Computed values

crystal & symmetry & theory & remark & highest zone-center phonon frequency [cm-1] \\
\hline
Co₂MnPd intermetallic & P4/nmm & DFT (PBEsol) & without LO-TO splitting & 276 \\
KNCO & R3m & optB88-vdW & without LO-TO splitting & 2151 \\
magnesium ruthenium oxide Mg₂Ru₃O₈ & C2/m & MACE-MPA-0 (machine-learned potential) & without LO-TO splitting & 673 \\
PdNi₃ intermetallic & I4/mmm & EAM (force field) & without LO-TO splitting & 280 \\